## HfScBaSbSe6 in Pc, no. 7
HSEsol results
remark: without LO-TO splitting
highest Γ-point phonon frequency: 240 cm⁻¹